Computed values

According to PBEsol, CaI2 [No. 58] (ε_[010] = -0.8%, uniaxial) has a lattice constant a of 7.039 angstrom, a b lattice parameter of 7.424 angstrom, a unit-cell parameter c of 4.560 angstrom, a density of 4.096 g cm⁻³, a mean nearest-neighbour distance of 3.089 angstrom and a shortest I nearest-neighbour distance of 3.089 angstrom. Measurements on unstrained CaI2 (P-3m1) find a density of 3956 kg/m³, or 3.956 g/cm³ (298 K). According to r2SCAN, Al2LuLaO6 [No. 155] has a lattice constant a of 5.303 angstrom, a unit-cell parameter c of 12.86 angstrom, a density of 7.378 g cm⁻³, a mean nearest-neighbour distance of 1.980 angstrom, a shortest O nearest-neighbour distance of 1.884 angstrom and a distance from O to its farthest first-shell neighbor of 1.915 angstrom.